SrAl2 [P6/mmm]; PET-OMAD-S (machine-learned potential) (remark: doubtful: it relaxed to a cell whose proportions differ from the given one's by over 8%); ΔH_f -0.22 eV/atom
orthorhombic silver copper gallium sulfide AgCu2GaS4 [Pmn21]; PBEsol; ΔH_f -0.34 eV/atom
Ti4InSnC2 [P-6m2]; HSE06; ΔH_f -0.83 eV/atom
cubic WNi3 intermetallic [Pm-3n]; TPSS (remark: doubtful: it includes the strain energy of another functional's geometry); ΔH_f -0.05 eV/atom
trigonal Al2B2P3As [P3m1]; PET-OMAD-S (machine-learned potential); ΔH_f -0.15 eV/atom
orthorhombic ScPd4ZnGa2 intermetallic [Immm]; r²SCAN-L (remark: doubtful: it includes the strain energy of another functional's geometry); ΔH_f -0.65 eV/atom
trigonal titanium rhenium selenide Ti3ReSe8 [P-3m1]; BEEF-vdW (remark: doubtful: it includes the strain energy of another functional's geometry); ΔH_f -0.79 eV/atom
tetragonal YScSn6 intermetallic [P4/mmm]; PBEsol; ΔH_f -0.44 eV/atom
rhombohedral rubidium potassium magnesium phosphide Rb2K2MgP2 [R-3m]; PET-OMat-S (machine-learned potential); ΔH_f -0.33 eV/atom
rhombohedral Mg4Sn3Se5Te2 [R3m]; PBEsol; ΔH_f -0.78 eV/atom
Ta9Ir [C2/m]; vdW-DF-C09 (remark: doubtful: it includes the strain energy of another functional's geometry); ΔH_f -0.17 eV/atom
monoclinic gallium aluminum selenide GaAl2Se3 [C2/m]; SevenNet-0+D3(BJ) (machine-learned potential); ΔH_f -0.63 eV/atom
rhombohedral Pt2AgIn4 intermetallic [R-3m]; optB88-vdW (remark: doubtful: it includes the strain energy of another functional's geometry); ΔH_f -0.32 eV/atom
WPt2SSe5 [P3m1]; HSE06 (remark: doubtful: it includes the strain energy of another functional's geometry); ΔH_f -0.36 eV/atom
SbNO2H6 [Cmmm]; r²SCAN+D3(BJ); ΔH_f 0.57 eV/atom
InGaAl5As7 [R3m]; r2SCAN; ΔH_f -0.56 eV/atom
orthorhombic indium gallium aluminum nitride InGaAlN3 [I212121]; r2SCAN (remark: doubtful: a label or description may not fit the structure that was computed); ΔH_f -0.78 eV/atom
tetragonal cadmium mercury oxide CdHgO2 [I-42d]; SCAN (remark: doubtful: it includes the strain energy of another functional's geometry); ΔH_f -0.68 eV/atom
monoclinic silver bismuth fluoride Ag2BiF8 [C2/m]; SevenNet-0 (machine-learned potential) (remark: doubtful: it includes the strain energy of another functional's geometry); ΔH_f -1.50 eV/atom
CoNbO3 [R-3]; rMS-RPBEl (remark: not the ground state; doubtful: it includes the strain energy of another functional's geometry); ΔH_f -1.71 eV/atom
tetragonal barium zirconium tin oxide Ba2ZrSnO6 [P4/mmm]; SevenNet-l3i5 (machine-learned potential); ΔH_f -2.73 eV/atom
rhombohedral Zn3Hg4STe6 [R3m]; PET-OMAD-S (machine-learned potential); ΔH_f -0.22 eV/atom
rhombohedral SrBiSbB2O7 [R3]; r2SCAN; ΔH_f -2.24 eV/atom
tetragonal Zn2SnSiSb4 [I-4]; WC; ΔH_f 0.09 eV/atom
trigonal Cd2SnSSe2 [P-3m1]; LDA (remark: doubtful: it includes the strain energy of another functional's geometry); ΔH_f -0.47 eV/atom
rhombohedral MnIr2In4 intermetallic [R-3m]; PBEsol (remark: not the ground state); ΔH_f -0.10 eV/atom
trigonal BAl2P2As [P3m1]; r²SCAN-L; ΔH_f -0.39 eV/atom
monoclinic Ga2Si2O7 [C2/m]; SCAN; ΔH_f -2.59 eV/atom
orthorhombic Y3Cu3AlIn2 intermetallic [Amm2], Amm2 order with 33% unlike pairs; PBEsol; ΔH_f -0.47 eV/atom
Sr4Ca2SnGeS8 [C2/m]; PBEsol; ΔH_f -1.69 eV/atom
PdPt3Si4 [P-1]; PBEsol; ΔH_f -0.72 eV/atom
rhombohedral barium lutetium bismuth oxide Ba2LuBiO6 [R-3]; SCAN; ΔH_f -2.69 eV/atom